Computed values

a free-standing (111) slab of monoclinic (P21/c) ZrO2 with 6 cation layers (bare, doped with 1 Ge for Zr per 49 Å² cell, dopants in the middle layers) was studied in r2SCAN+rVV10 (remark: not checked against measurements), where its ΔE_sol(Ge) (rutile GeO2 in, monoclinic ZrO2 out) equals 1.120 eV per Ge and its magnitude of the dopant-induced change in the vacuum potential step across the slab equals 0.21 eV.